Task: estimate the r2SCAN+rVV10 result for the reaction [C2H3O2]* + AlMe2(OiPr) → Me* + [C2H3O2]AlMe(OiPr)* (AlMe2(OiPr) = isopropoxodimethylaluminium) at a full inhibitor layer of acetic acid (bound by AcOH → C2H3O2* + ½ H2; 6.7 per nm²), less one molecule per cell, on clean copper (111) surface (1.48 nm² surface unit cell).
Answer: reacting Al-O distance at the transition state 2.19 Å, reacting Al-C distance at the transition state 2.17 Å and reacting C-Cu distance at the transition state 2.24 Å

Task: estimate the DFT-r2SCAN result for the Σ5 (210)[001] symmetric tilt grain boundary in bcc Fe (remark: r2SCAN probably overstates its magnetism).
Answer: radius of the largest interstitial hole, to the nearest nucleus 2.01 Å

Task: estimate the PBE0-D3(BJ)//ωB97X-D3(BJ) result for the gas-phase dissociative electron attachment e⁻ + TeHPh → TeH + Ph⁻ (remark: not checked against measurements).
Answer: thermochemical threshold energy at 0 K 1.72 eV

Q: What does r2SCAN+rVV10 give for a rearranged OH-bearing amorphous SiO2 slab with 4.1 Cl atoms per nm² in place of OH (surface unit cell of 1.45 nm²) (remark: a rebuilt layer, which a real surface needn't reach; one patch of a glass that a learned potential made)?
A: The number of broken back bonds in the cell is 1.

Task: estimate the r2SCAN+rVV10 result for the etch step Cl(g) → Cl (on its neighbour Si), with the surface's Ge-Si parted (the first reaction of Cl• near the Ge-Si dimer bond of (*Si)2(*SiCl)GeCl) on Si0.5Ge0.5(100)-(2×1) with one Cl per dimer atom (starting geometry around one Si atom: Si-Cl bond of 2.04 Å, Si-Ge bonds of 2.38, 2.39 and 2.46 Å, in a cell of 1.22 nm²) (remark: this method missed its lab check on barriers; another bond may react more easily; no saddle was found; one random arrangement of the alloy; semilocal DFT tends to lower or remove radicals' barriers; the barrier from the intact adsorbed state is unknown).
Answer: activation barrier (from the start of the path) 0.00 eV

Task: estimate the DFT-r2SCAN result for a free-standing 0.8 nm diameter [0001] nanowire of Ru (P63/mmc) (16 atoms per repeat, 300 K, current along the wire) (remark: not checked against measurements; magnetic here, unlike the bulk, perhaps spuriously).
Answer: ballistic conductance (Fermi level shifted by -0.2 eV) 5.55 G₀, ballistic conductance (Fermi level shifted by -0.1 eV) 5.01 G₀, ballistic conductance (Fermi level shifted by +0.1 eV) 2.60 G₀ and ballistic conductance (Fermi level shifted by +0.2 eV) 4.57 G₀

Task: estimate the DFT-HSE06 result for HfO2:Ce in the polar orthorhombic phase at 12.5% cation substitution, the dopants filling adjacent (010) cation planes in turn (cell and ions relaxed to zero stress, Hf28Ce4O64 cell, single-domain state, 1 along the long axis, 3 along P measured from the fluorite phase) (remark: not checked against measurements).
Answer: piezoelectric constant e33 -1.59 C/m², piezoelectric constant e31 -1.85 C/m², piezoelectric constant e32 -1.34 C/m², piezoelectric constant e15 -0.27 C/m² and piezoelectric constant e24 0.56 C/m²

Q: What does r2SCAN with HSE06 band edges give for Ir on the Ge site in ordered Ge0.25Si0.75 (P-4m2) (chemically ordered alloy) (remark: this method missed its lab check)?
A: The highest stable charge is 1 e.

Q: What does r2SCAN-D4//PBE0-D3(BJ) give for the gas-phase reaction GaBr3 + HF → GaFBr2 + HBr?
A: The reaction enthalpy at 298 K is 37.3 kJ/mol.

Task: estimate the r2SCAN with half a core hole result for an O atom (of a hydroxyl; neighbours Zn at 2.02 Å (which has 4 O), In at 2.29 Å (6 O), Zn at 2.32 Å (5 O); H at 0.970 Å; 0.97 Å from the defect) at interstitial H (charge +1; as a hydroxyl; nearest metals Zn at 2.3 Å, Zn at 2.6 Å, Zn at 2.7 Å, In at 2.8 Å and In at 2.8 Å) in amorphous phase of In-Ga-Zn-O with 4:2:3 cation stoichiometry (broadening of 1 eV, energy axis shifted so the ZnO peak matches experiment) (remark: such values missed their lab check; a learned potential made the glass).
Answer: onset of the O K-edge absorption (where the cross-section reaches 0.25 Mb) 533.58 eV, centroid of the O K-edge absorption (over 528 to 548 eV) 539.81 eV, peak energy of the O K-edge absorption (1st of 3 peaks) 536.2 eV, peak energy of the O K-edge absorption (2nd of 3 peaks) 539.6 eV and peak energy of the O K-edge absorption (3rd of 3 peaks) 542.2 eV

Task: estimate the DFT-HSE06 result for N on O's site in amorphous In-Ga oxide (In:Ga = 1:5) (at an O site originally bonded to Ga at 1.87 Å, Ga at 1.91 Å, Ga at 1.92 Å) (remark: a learned potential made the glass; not checked against measurements, and a related check on crystals missed; a single hole may be bound too weakly; one site in one model).
Answer: effective correlation energy U 0.15 eV

Task: estimate the ωB97X-D3(BJ) result for gaseous HfCp(OH) (name: (cyclopentadienyl)(hydroxo)hafnium).
Answer: zero-point energy 2.630 eV

Q: What does DFT-r2SCAN give for a Zn atom (neighbours O at 1.89, 1.91 and 2.06 Å; H at 1.66 Å; nearest metal In at 2.88 Å; 1.66 Å from the defect) at an O vacancy holding one H (charge -1; as H on metal; the missing O was bonded to 3 In and 1 Zn; nearest metals Ga at 1.6 Å, In at 1.7 Å, In at 2.4 Å, Zn at 3.0 Å and In at 3.6 Å) in amorphous In-Ga-Zn oxide (In:Ga:Zn = 2:1:1) (remark: such values missed their lab check; a learned potential made the glass; metals trap two of the electrons, and in HSE06 such forms are almost never as stable as charge +1)?
A: The quadrupole coupling C_Q of ⁶⁷Zn is -24.7 MHz and the field-gradient asymmetry η is 0.70.

Task: estimate the r2SCAN-D4//ωB97X-D3(BJ) result for the formation of the Nb(SH)3⁺/SH⁻ ion pair in electron collisions with free Nb(SH)4 molecules (remark: not checked against measurements).
Answer: thermochemical threshold energy at 0 K 8.59 eV

Q: What does HSE06+rVV10 on r2SCAN+rVV10 geometries give for one Li atom on a suspended 1H-MoS2 monolayer having a single upper-face S vacancy, with 2% biaxial tensile strain (remark: the same calculation in r2SCAN+rVV10 missed its lab check)?
A: The binding energy (at its deepest site, against the free atom, positive if bound) is 3.03 eV, the energy relative to the free atom (at the transition state for passing through) is 0.85 eV, the energy relative to an adatom on the pristine sheet (at its deepest site) is -0.74 eV and the energy relative to an adatom on the pristine sheet (at the transition state for passing through) is 3.14 eV.

Task: estimate the PBE0-D3(BJ) result for gaseous TaF4(NiPr2).
Answer: dipole moment 4.95 D, HOMO energy -7.76 eV, theoretical HOMO-LUMO gap 6.15 eV, zero-point energy 536.5 kJ/mol, standard entropy at 298 K 534 J/(mol K) and harmonic wavenumber of the strongest infrared band 634 cm-1

Q: What does r2SCAN ΔSCF on r2SCAN+rVV10 geometries give for an O atom (bonded to H and C, and to Ir of the surface) of intact adsorbed CF3COOH on adsorbate-free Ir(111) (adsorbed at an areal density of 0.98/nm²) (remark: its lab check passed, but had no case like this)?
A: The core-level O 1s binding energy (from the Fermi level, calibrated to one measured line) is 532.25 eV.

Task: estimate the ωB97M(2) with measured sublimation enthalpies result for the reaction RhCp(CO)2(g) + 1/2 chd(g) → Rh(s) + 1/2 C6H6(g) + CpH(g) + 2 CO(g) (chd: 1,3-cyclohexadiene) (remark: the same calculation in ωB97M-V missed its lab check).
Answer: reaction enthalpy at 298 K 0.90 eV

Q: What does DFT-r2SCAN give for a Zn atom (bonded to 5 O; 3.47 Å from the defect) at interstitial H (charge -1; as H on metal; nearest metals Zn at 1.7 Å, Zn at 1.7 Å, Ga at 2.6 Å, Zn at 2.7 Å and Ga at 3.0 Å) in amorphous phase of In-Ga-Zn-O with 1:3:6 cation stoichiometry (remark: such values missed their lab check; a learned potential made the glass; usually not the lowest form at this charge)?
A: The quadrupole coupling C_Q of ⁶⁷Zn is -19.5 MHz and the field-gradient asymmetry η is 0.89.

Q: What does DFT-r2SCAN give for an O atom (bonded to 1 In, 1 Ga and 2 Zn; 3.94 Å from the defect) at interstitial H (charge -1; as H on metal; nearest metals In at 1.9 Å, In at 1.9 Å, Ga at 2.7 Å, Zn at 3.0 Å and Zn at 3.0 Å) in amorphous phase of In-Ga-Zn-O with 3:1:1 cation stoichiometry (remark: not checked against measurements; a learned potential made the glass; usually not the lowest form at this charge; includes a lasting rearrangement of the glass; without the cell's charged background, about 0.2 eV higher per unit of positive charge; with the core hole its sign may differ)?
A: The initial-state O 1s binding-energy shift (relative to its element's mean in the defect-free film) is -0.24 eV and the initial-state O 1s binding-energy shift (relative to the same atom without the defect) is -0.02 eV.

Q: What does CCSD(T)//ωB97X-D3(BJ) give for the electron-induced dipolar dissociation of gaseous TiCl2Br2 into Cl⁻ and TiClBr2⁺ (remark: not checked against measurements; some of this molecule's thresholds have a large triples correction)?
A: The thermochemical threshold energy at 0 K is 9.08 eV.

Q: What does ωB97X-D3(BJ) give for the transition state of the gas-phase ligand exchange Ni(CH2CHCH2)Cp + AlI3 → NiCpI + Al(CH2CHCH2)I2 (elementary reaction 1 of 2 in the spin-singlet route) (remark: spin-contaminated)?
A: The Al-C distance (bond that the reaction forms) is 2.13 Å and the Al-C Mayer bond order (bond that the reaction forms) is 0.66.

Q: What does DFT-r2SCAN give for an In atom (bonded to 5 O; to 6 O without the defect; 3.41 Å from the defect) at interstitial H (charge -1; as a hydroxyl; nearest metals In at 2.7 Å, In at 2.9 Å, In at 2.9 Å, In at 3.0 Å and In at 3.2 Å) in a-In2O3 (remark: not checked against measurements; a learned potential made the glass; the structure isn't a minimum in HSE06; it may ionize in a larger cell; metals trap two of the electrons, and in HSE06 such forms are almost never as stable as charge +1; includes a lasting rearrangement of the glass; without the cell's charged background, about 0.2 eV higher per unit of positive charge; with the core hole its sign may differ)?
A: The initial-state In 1s binding-energy shift (relative to its element's mean in the defect-free film) is -0.04 eV and the initial-state In 1s binding-energy shift (relative to the same atom without the defect) is 0.17 eV.

Task: estimate the ωB97M-V//ωB97X-D3(BJ) result for gaseous Mg(SMe)2 (name: bis(methanethiolato)magnesium).
Answer: Mg 3s share of the extra electron's orbital in the relaxed anion 54 %, S 3p share of the extra electron's orbital in the relaxed anion 15 %, share of the extra electron's orbital in the relaxed anion that lies outside the free atoms' occupied shells 26 % and root-mean-square radius of the extra electron's orbital in the relaxed anion 2.5 Å

Task: estimate the DFT-HSE06 result for the oxygen vacancy near the interface of nitridation-treated SiO2 on the polar surfaces of 4H-SiC (defect 4.3 Å deep in amorphous SiO2 from interface no. 2, nitridated SiO2 on the C face of (000-1) 4H-SiC, at a site bound to 2 Si) (remark: one site in one model; not converged with the cell's size; this method missed its lab check).
Answer: effective correlation energy U (charge +1) -1.57 eV

Q: What does rev-vdW-DF2//r2SCAN+rVV10 give for N2O adsorbed on β-Si3N4(0001) with 6.0 OH and 6.0 NH per nm² (coverage 0.67 per nm², intact) (remark: not checked against measurements; the surface is metastable, as it has a lower form)?
A: The adsorption energy (negative if bound) is -0.22 eV.

Task: estimate the DFT-r2SCAN result for Si (Fd-3m) (in shear on (111) along [-1-12], other stresses relaxed) (remark: past the first instability in r2SCAN).
Answer: strain normal to the plane (at 24.5% shear strain) 1.3 %, strain normal to the plane (at 26.2% shear strain) 1.3 % and strain normal to the plane (at 28% shear strain) 1.1 %

Q: What does transition-state theory on r2SCAN+rVV10 give for the reaction Zr(NMe2)4 → C8H23N4Zr* + H* (by C-H scission; Zr(NMe2)4 = tetrakis(dimethylamido)zirconium) at a full inhibitor layer of butanethiol (bound by BuSH → C4H9* + S* + ½ H2; 2.7 per nm²), less one molecule per cell, on clean tungsten (110) surface (A = 1.48 nm², P = 10 Pa) (remark: not checked against measurements; from a constrained structure, not a true saddle; other bonds change too; the top may be a constrained point on the way into the layer; with estimated vibrations)?
A: The log10 of the reverse rate constant in s⁻¹ (250 °C) is 4.5 and the log10 of the reaction probability per collision (250 °C) is -1.4.

Task: estimate the CCSD(T)//ωB97X-D3(BJ) result for the gas-phase formation of MoO2(SiH3)I and HI from MoO2I2 and SiH4 by silylation (remark: not checked against measurements; its basis overbinds saddles with such heavy atoms, so the barrier is probably too low).
Answer: activation enthalpy at 298 K (from separated reactants, singlet path) 155.1 kJ/mol

Task: estimate the PBE0-D3(BJ)//ωB97X-D3(BJ) result for the gas-phase ligand exchange MoF6 + SiH2Cl2 → MoHF5 + SiHCl2F (remark: not checked against measurements).
Answer: reaction enthalpy at 298 K -23.3 kJ/mol

Task: estimate the DFT-r2SCAN result for an O atom (bonded to 1 In, 1 Ga and 1 Zn; 3.42 Å from the defect) at an O vacancy (charge 0; the missing O was bonded to 1 Ga and 3 Zn; nearest metals Zn at 1.7 Å, Ga at 1.8 Å, Zn at 2.2 Å, Zn at 3.3 Å and Zn at 3.5 Å) in amorphous InGaZnO4 of low density (5.53 g/cm³) (remark: such values missed their lab check; a learned potential made the glass).
Answer: quadrupole coupling C_Q of ¹⁷O 4.60 MHz and field-gradient asymmetry η 0.56

Task: estimate the CCSD(T)//ωB97X-D3(BJ) result for gaseous O3 (name: ozone) (remark: not checked against measurements; DFT may falsely share the charge between the ion's pieces).
Answer: adiabatic ionization energy (the cation is much stretched) 12.37 eV